Within HSE, MgMoF6 (space group P-31c) (+0.8% biaxial strain in the (0001) plane) is found to have a computed band-gap energy of 2.2 eV.
Within WC, W$_3$HfO$_8$ (space group C222) is found to have a D(E) averaged from about 0.4 eV below to about 0.4 eV above E$_F$ of 0.297 states/eV per atom.
Nb6Cr5Ni (space group Immm) (-1.2% uniaxial strain along [001]) was studied in r²SCAN, where its longest Ni–neighbour distance in the first coordination sphere equals 2.708 Å and its ⟨ε$_⊥$⟩ equals 0.488 %.
PdAl8 (space group I4/mmm) was studied in GGA-PBEsol (remark: doubtful), where its D(E) averaged from about 0.2 eV below to about 0.2 eV above E$_F$ equals 0.411 states/eV per atom.